compound  case  functional  remark  result
a 3-atom Au cluster on bare α-Al2O3(0001)  lowest flat-lying form  r2SCAN+rVV10  the flat form isn't level  minimum Au-Au interatomic distance in the cluster 2.56 Å; nearest-neighbor distance to a surface O atom 2.24 Å; Bader charge transfer from the cluster to the support (positive when the cluster loses electrons) -0.31 e; net Hirshfeld spin moment of the cluster 0.7 Bohr magnetons; adhesion energy from a single-point free-cluster reference at the supported geometry (positive if bound) 3.24 eV
Au_5 on clean GaAs(110)  lowest heaped or upright form  r2SCAN+rVV10  -  minimum Au-Au interatomic distance in the cluster 2.61 Å; nearest-neighbor distance to a surface As atom 2.38 Å; Bader charge transfer from the cluster to the support (positive when the cluster loses electrons) -0.81 e; net Hirshfeld spin moment of the cluster 0.5 Bohr magnetons; adhesion energy from a single-point free-cluster reference at the supported geometry (positive if bound) 6.61 eV
3-atom Au nucleus on a Cu(111) substrate  lowest flat-lying form  r2SCAN+rVV10  -  minimum Au-Au interatomic distance in the cluster 2.70 Å; nearest-neighbor distance to a surface Cu atom 2.50 Å; Bader charge transfer from the cluster to the support (positive when the cluster loses electrons) -0.77 e; net Hirshfeld spin moment of the cluster 0.0 Bohr magnetons; adhesion energy from a single-point free-cluster reference at the supported geometry (positive if bound) 7.15 eV
6-atom Au nucleus on an Al(111) substrate  lowest flat-lying form  r2SCAN+rVV10  -  minimum Au-Au interatomic distance in the cluster 2.82 Å; nearest-neighbor distance to a surface Al atom 2.49 Å; net Hirshfeld spin moment of the cluster 0.0 Bohr magnetons; adhesion energy from a single-point free-cluster reference at the supported geometry (positive if bound) 11.62 eV
Au_2 on clean TiC(100)  lowest flat-lying form  r2SCAN+rVV10  -  minimum Au-Au interatomic distance in the cluster 2.70 Å; nearest-neighbor distance to a surface C atom 2.22 Å; Bader charge transfer from the cluster to the support (positive when the cluster loses electrons) -0.40 e; net Hirshfeld spin moment of the cluster 0.0 Bohr magnetons; adhesion energy from a single-point free-cluster reference at the supported geometry (positive if bound) 3.28 eV